First-principles data

Compound & Space group & Theory & Result & expt. \\
\hline
Fe7InN2 & Fm-3m & r2SCAN meta-GGA & density ρ 7.78 g/cm^3; formation energy with respect to competing phases 78 meV per atom; cohesive energy 4.46 eV atom⁻¹; electronic density of states at the Fermi level N(E$_F$) 0.68 per eV per atom & - \\
Rb2BaHfSi2O8 & P-3m1 & r2SCAN meta-GGA & density ρ 5.38 g/cm^3; formation energy with respect to competing phases 57 meV per atom; cohesive energy 6.02 eV atom⁻¹ & - \\
NbCoBe4 & P6/mmm & r2SCAN meta-GGA & density ρ 5.16 g/cm^3; cohesive energy 4.54 eV atom⁻¹; electronic density of states at the Fermi level N(E$_F$) 0.50 per eV per atom & - \\
rubidium sodium copper selenide RbNa$_2$CuSe$_2$ & I4/mmm & r2SCAN+rVV10 & density ρ 3.30 g/cm^3; formation energy with respect to competing phases 58 meV per atom; cohesive energy 3.08 eV atom⁻¹ & - \\
nickel manganese fluoride NiMnF$_6$ & R$\bar{3}$ & r2SCAN meta-GGA & density ρ 4.14 g/cm^3; formation energy with respect to competing phases -76 meV per atom; cohesive energy 4.17 eV atom⁻¹ & - \\
lithium iron sulfide Li$_2$Fe$_4$S$_7$ & P1 & DFT (PBEsol) & density ρ 3.20 g/cm^3 & - \\
yttrium rhodium phosphide YRhP & P6$_3$/mmc & DFT (PBE) & density ρ 6.59 g/cm^3; formation energy with respect to competing phases 29 meV per atom; cohesive energy 5.72 eV atom⁻¹; electronic density of states at the Fermi level N(E$_F$) 0.64 per eV per atom & - \\
La2SeS2 & Pnma & r2SCAN meta-GGA & density ρ 5.33 g/cm^3; formation energy with respect to competing phases -9 meV per atom; cohesive energy 5.73 eV atom⁻¹ & - \\
sodium iron oxide Na$_3$Fe$_4$O$_8$ & C2/m & r2SCAN meta-GGA & density ρ 4.21 g/cm^3; cohesive energy 4.65 eV atom⁻¹ & - \\
Li$_6$GeO & R$\bar{3}$m & r2SCAN meta-GGA & density ρ 1.94 g/cm^3; formation energy with respect to competing phases 41 meV per atom; cohesive energy 2.94 eV atom⁻¹ & - \\
beta-YF3-type lutetium fluoride & - & r2SCAN meta-GGA & density ρ 8.31 g/cm^3; formation energy with respect to competing phases -1005 meV per atom; cohesive energy 6.13 eV atom⁻¹ & density = 8.3 g/cm³ (orthorhombic, 298 K) \\
MnCrCl4 & P21212 & r2SCAN+U & density ρ 3.02 g/cm^3; formation energy with respect to competing phases 23 meV per atom & - \\
SrAu5 & P6/mmm & DFT (PBE) & density ρ 13.56 g/cm^3; formation energy with respect to competing phases -84 meV per atom; cohesive energy 3.27 eV atom⁻¹; electronic density of states at the Fermi level N(E$_F$) 0.35 per eV per atom & - \\
intermetallic BaPtTl$_2$ & R$\bar{3}$m & r2SCAN+rVV10 & density ρ 10.64 g/cm^3; cohesive energy 3.65 eV atom⁻¹; electronic density of states at the Fermi level N(E$_F$) 0.925 per eV per atom & - \\
CdIn2Se4 & P-42m & r2SCAN+rVV10 & density ρ 5.46 g/cm^3; formation energy with respect to competing phases -21 meV per atom; cohesive energy 3.20 eV atom⁻¹ & density = 5.54 g/cm³ (direct experimental density, not x-ray) \\
cesium thallium tantalum sulfide Cs$_2$TlTaS$_4$ & Cmc2$_1$ & r2SCAN+rVV10 & density ρ 4.87 g/cm^3; formation energy with respect to competing phases 32 meV per atom; cohesive energy 4.33 eV atom⁻¹ & - \\